Calculated properties

When Cd substituting for Ga at an a-type threading edge dislocation (TED) in GaN (gallium mononitride) (P6₃mc, no. 186) (Burgers vector 1/3⟨11-20⟩, line along [0001], glide plane (1-100), core structure: 5/7 ring, one defect per 10.4 Å of line) is calculated with r²SCAN, the shortest interatomic distance to Cd at the core in charge state 0 is 2.26 Å, the Löwdin charge on Cd at the dislocation core in charge state 0 is 1.50 e, the distance of the lowest-energy site from the dislocation core centre, charge state 0 is 3.7 Å and the excess Voronoi volume, in the undecorated dislocation core, of the lowest-energy site for defect charge 0 is 14.3 %.